crystal  symmetry  system  method  volume per atom [Å³/atom]
GeSi2N4  P21/m  -  PBE  11.3
FePb2TaO6  #225  -  PET-OMat-S (machine-learned potential)  12.7
AuInAsCl  R3m  -  PBEsol  27.9
Ni3SO6  R3  no spin  PBE  10.6
TiNbN2  #123  +2% [100] uniaxial strain  PBE  10.3
Ge2Sb2Se2Te3  #8  -  MACE-MPA-0 (machine-learned potential)  30.9
Zn3Mg3N4  #10  -  PET-OMat-S (machine-learned potential)  12.4
Hf2Ti3O10  #166  -  PBE  10.0
In2Ga2AlN5  C222  -  PET-OMAD-S (machine-learned potential)  12.7
Ag6InSn  #25  -  PBE  19.8
ScNbO4  #115  at p = 3 GPa  rSCAN  10.4
PdPt3  Pm-3m  -  r2SCAN  15.2